Computed values

With r2SCAN+rVV10, we obtain for tetragonal Sr5Se4S [I4/mmm] a rms displacement along one axis at 0 K (Sr) of 0.043 Å, a rms displacement along one axis at 0 K (Se) of 0.043 Å and a rms displacement along one axis at 0 K (S) of 0.056 Å. Calculations on Ba7Cr(BO3)6 [P-1] with r2SCAN+U yield a rms displacement along one axis at 0 K (Ba) of 0.039 Å, a rms displacement along one axis at 0 K (Cr) of 0.038 Å, a rms displacement along one axis at 0 K (B) of 0.055 Å and a rms displacement along one axis at 0 K (O) of 0.062 Å. Calculations on CsCl-type IrGa with r2SCAN yield a rms displacement along one axis at 0 K (Ir) of 0.030 Å and a rms displacement along one axis at 0 K (Ga) of 0.038 Å. With r2SCAN, we obtain for tetragonal Be2GeSiN4 [I-4] a rms displacement along one axis at 0 K (Be) of 0.057 Å, a rms displacement along one axis at 0 K (Ge) of 0.031 Å, a rms displacement along one axis at 0 K (Si) of 0.037 Å and a rms displacement along one axis at 0 K (N) of 0.046 Å. With r2SCAN, we obtain for cubic Ba2AgTaO6 [Fm-3m] a rms displacement along one axis at 0 K (Ag) of 0.031 Å, a rms displacement along one axis at 0 K (Ba) of 0.036 Å, a rms displacement along one axis at 0 K (Ta) of 0.027 Å and a rms displacement along one axis at 0 K (O) of 0.063 Å. Calculations on trigonal ZnPtF6 [P-31c] with r2SCAN yield a rms displacement along one axis at 0 K (Zn) of 0.042 Å, a rms displacement along one axis at 0 K (Pt) of 0.029 Å and a rms displacement along one axis at 0 K (F) of 0.061 Å. Calculations on Sr11In3Ga4 [Fm-3m] with r2SCAN yield a rms displacement along one axis at 0 K (Sr) of 0.051 Å, a rms displacement along one axis at 0 K (In) of 0.048 Å and a rms displacement along one axis at 0 K (Ga) of 0.050 Å. With r2SCAN, we obtain for orthorhombic Al4SnS7 [Pmn21] a rms displacement along one axis at 0 K (Al) of 0.053 Å, a rms displacement along one axis at 0 K (Sn) of 0.048 Å and a rms displacement along one axis at 0 K (S) of 0.056 Å. Calculations on rhombohedral Ni2FeTaO6 [R3] with r2SCAN+U yield a rms displacement along one axis at 0 K (Ni) of 0.039 Å, a rms displacement along one axis at 0 K (Fe) of 0.038 Å, a rms displacement along one axis at 0 K (Ta) of 0.027 Å and a rms displacement along one axis at 0 K (O) of 0.053 Å. Calculations on PrB2O4Cl [P-1] with r2SCAN yield a rms displacement along one axis at 0 K (Pr) of 0.034 Å, a rms displacement along one axis at 0 K (B) of 0.053 Å, a rms displacement along one axis at 0 K (O) of 0.058 Å and a rms displacement along one axis at 0 K (Cl) of 0.059 Å. Calculations on HfMnSi [Pnma] with r2SCAN yield a rms displacement along one axis at 0 K (Hf) of 0.029 Å, a rms displacement along one axis at 0 K (Mn) of 0.039 Å and a rms displacement along one axis at 0 K (Si) of 0.045 Å. Calculations on monoclinic Mg3Hf2ZrN6 [C2/m] with r2SCAN yield a rms displacement along one axis at 0 K (Mg) of 0.051 Å, a rms displacement along one axis at 0 K (Hf) of 0.027 Å, a rms displacement along one axis at 0 K (Zr) of 0.032 Å and a rms displacement along one axis at 0 K (N) of 0.051 Å. With r2SCAN, we obtain for Ti6CO2 [P-31m] a rms displacement along one axis at 0 K (Ti) of 0.041 Å, a rms displacement along one axis at 0 K (C) of 0.054 Å and a rms displacement along one axis at 0 K (O) of 0.052 Å. Calculations on monoclinic Sn5O6 [P21/c] with r2SCAN+rVV10 yield a rms displacement along one axis at 0 K (Sn) of 0.037 Å and a rms displacement along one axis at 0 K (O) of 0.060 Å. With r2SCAN, we obtain for tetragonal Sr2CuTeO6 (strontium copper tellurate) [I4/m] a rms displacement along one axis at 0 K (Sr) of 0.041 Å, a rms displacement along one axis at 0 K (Cu) of 0.040 Å, a rms displacement along one axis at 0 K (Te) of 0.028 Å and a rms displacement along one axis at 0 K (O) of 0.060 Å. Calculations on IrF3 [R-3c] with r2SCAN yield a rms displacement along one axis at 0 K (Ir) of 0.028 Å and a rms displacement along one axis at 0 K (F) of 0.058 Å. Calculations on monoclinic MnTa2Se4 [C2/m] with r2SCAN yield a rms displacement along one axis at 0 K (Mn) of 0.052 Å, a rms displacement along one axis at 0 K (Ta) of 0.030 Å and a rms displacement along one axis at 0 K (Se) of 0.038 Å. Calculations on PbSb2O6-type calcium metaantimonate with r2SCAN yield a rms displacement along one axis at 0 K (Ca) of 0.048 Å, a rms displacement along one axis at 0 K (Sb) of 0.030 Å and a rms displacement along one axis at 0 K (O) of 0.054 Å. Calculations on trigonal LaIr2O6 [P-31m] with r2SCAN yield a rms displacement along one axis at 0 K (La) of 0.036 Å, a rms displacement along one axis at 0 K (Ir) of 0.028 Å and a rms displacement along one axis at 0 K (O) of 0.056 Å. With r2SCAN, we obtain for Ba3Ga2N4 [Pnna] a rms displacement along one axis at 0 K (Ba) of 0.040 Å, a rms displacement along one axis at 0 K (Ga) of 0.039 Å and a rms displacement along one axis at 0 K (N) of 0.063 Å. Calculations on Ca4IrO6 [R-3c] with r2SCAN yield a rms displacement along one axis at 0 K (Ca) of 0.047 Å, a rms displacement along one axis at 0 K (Ir) of 0.026 Å and a rms displacement along one axis at 0 K (O) of 0.058 Å. With r2SCAN, we obtain for SrMg3(P2O7)2 [P21/c] a rms displacement along one axis at 0 K (Sr) of 0.042 Å, a rms displacement along one axis at 0 K (Mg) of 0.051 Å, a rms displacement along one axis at 0 K (P) of 0.039 Å and a rms displacement along one axis at 0 K (O) of 0.056 Å. With r2SCAN, we obtain for monoclinic ZnBeS2 [Cm] a rms displacement along one axis at 0 K (Zn) of 0.045 Å, a rms displacement along one axis at 0 K (Be) of 0.068 Å and a rms displacement along one axis at 0 K (S) of 0.047 Å. With r2SCAN+rVV10, we obtain for monoclinic SrBi2O4 [C2/m] a rms displacement along one axis at 0 K (Sr) of 0.042 Å, a rms displacement along one axis at 0 K (Bi) of 0.033 Å and a rms displacement along one axis at 0 K (O) of 0.064 Å.